BaSrTi2O6 (Pmm2) by vdW-DF-cx (remark: doubtful) => directionally averaged hole effective mass (harmonic mean) 1.138 m_e
Ga3P2As (P3m1), strained +3% in shear between [11-20] and [0001] by DFT-LDA => directionally averaged hole effective mass (harmonic mean) 0.162 m_e, strain energy 2.692 meV per atom, shear stress 1.397 GPa
CO2 (C2), -1.5% isotropic strain within the (001) plane by DFT (PBEsol) (remark: doubtful) => directionally averaged hole effective mass (harmonic mean) 3.323 m_e
PbSrZr2O6 (P4/mmm), lattice parameters set to BaSrZr2O6 values by DFT (PBEsol) (remark: doubtful) => directionally averaged hole effective mass (harmonic mean) 1.506 m_e
3R-MoSSe, +2% biaxial strain parallel to (0001), zero out-of-plane strain by GLLB-SC => directionally averaged hole effective mass (harmonic mean) 0.700 m_e
Y2PF3 (Cmmm), at 6 GPa by DFT (PBEsol) => directionally averaged hole effective mass (harmonic mean) 1.740 m_e
monoclinic HfO2, +2.4% isotropic strain within the (001) plane by DFT (PBEsol) (remark: doubtful) => directionally averaged hole effective mass (harmonic mean) 2.507 m_e, strain energy 16.71 meV per atom
AsNbO4 (Cmmm) by mBJ => directionally averaged hole effective mass (harmonic mean) 1.015 m_e
Janus SnSSe, +0.75% isotropic strain within the (0001) plane by PBE+D3(BJ) (remark: doubtful) => directionally averaged hole effective mass (harmonic mean) 0.565 m_e
WSSe (P-6m2), +1% biaxial strain in the (0001) plane by GFN1-xTB (tight binding) (remark: doubtful) => directionally averaged hole effective mass (harmonic mean) 1.148 m_e
TiO2 (P4_2/nmc) by DFT (PBEsol) (remark: doubtful) => directionally averaged hole effective mass (harmonic mean) 1.138 m_e [experiment: TiO2 (anatase, I41/amd): hole mass = 0.8 m_e (298 K)]
Rb4ZnHgCl8 (Pm) by vdW-DF-cx (remark: doubtful) => directionally averaged hole effective mass (harmonic mean) 1.193 m_e
NaBaHfBiO6 (F-43m), uniaxial [110] strain of -1.5% by DFT (PBE) (remark: doubtful) => directionally averaged hole effective mass (harmonic mean) 1.470 m_e
BaB2S4 (Cc), +1.2% isotropic strain within the (100) plane by RPBE (remark: doubtful) => directionally averaged hole effective mass (harmonic mean) 2.181 m_e
Cs2SnI6 (Fm-3m) by DFT (PBE) (remark: doubtful: the gap is so narrow that the bands may be inverted) => directionally averaged hole effective mass (harmonic mean) 0.997 m_e
Al2SeS (P-6m2) by DFT-LDA => directionally averaged hole effective mass (harmonic mean) 0.457 m_e
CdZnS2 (P3m1), +4.5% isotropic strain within the (11-20) plane by DFT (PBEsol) => directionally averaged hole effective mass (harmonic mean) 0.386 m_e, strain energy 29.46 meV per atom, mean biaxial stress (tension positive) 4.897 GPa
CSi2O6 (C2) by DFT-LDA (remark: doubtful) => directionally averaged hole effective mass (harmonic mean) 2.801 m_e
CsKCl2 (Cmcm) by SCAN => directionally averaged hole effective mass (harmonic mean) 2.436 m_e
NaLiS2 (P6_3/mmc), +3% biaxial strain parallel to (0001), zero out-of-plane strain by DFT (PBEsol) => directionally averaged hole effective mass (harmonic mean) 0.754 m_e, strain energy 7.963 meV per atom, mean biaxial stress (tension positive) 2.197 GPa
rutile SnO2, +1.5% biaxial strain parallel to (001), zero out-of-plane strain by DFT (PBEsol) => directionally averaged hole effective mass (harmonic mean) 1.501 m_e
MgSn5O6 (P4mm), +1.6% biaxial strain in the (001) plane, other dimensions held by PBE+D3(BJ) => directionally averaged hole effective mass (harmonic mean) 1.484 m_e, strain energy 4.414 meV per atom, mean biaxial stress (tension positive) 2.729 GPa
Bi3SbS3Te3, sheet, +1% biaxial strain in its plane by DFT (PBE) (remark: doubtful) => directionally averaged hole effective mass (harmonic mean) 1.259 m_e
GaAl2P2N (Imm2) by DFT (PBEsol) => directionally averaged hole effective mass (harmonic mean) 0.316 m_e, G_VRH 55.44 GPa, VRH-averaged elastic modulus E 141.9 GPa